Calculations on grain-boundary Al in fcc Cu (Σ17 symmetric tilt, (410) plane, [001] axis) (Cu-site substitution at the site of greatest compression, GB area per solute 0.79 nm²) with r²SCAN (remark: this method missed its lab check) yield an energy change on moving the solute from a substitutional site in bulk Cu to the segregation site of 0.19 eV.

Calculations on Mn at the Cu(111)/TiN(111) coincidence interface with N-terminated TiN (substituting on the most open Cu site, one solute atom per 0.66 nm², matched at 4:3 surface cells, rotated by 30°, TiN strained by -2.4% and -2.4%) with r²SCAN (remark: not checked against measurements; an idealized interface, with no sites tried inside the TiN) yield an energy change on moving the solute from a substitutional site in bulk Cu to the segregation site of -0.03 eV.

With PBEsol, we obtain for Sn at the Cu/TaN coincidence phase boundary, (111) plane of Cu against the Ta-terminated (0001) plane of WC-type TaN (0.66 nm² of interface per solute atom, surface cell ratio 4:3, relative rotation 30°, residual TaN strain -0.6% / -0.6%) (remark: not checked against measurements; an idealized interface, with no sites tried inside the TaN) an E_seg at the most favorable segregation site, relative to a substitutional site in bulk Cu (negative if bound) of -0.07 eV.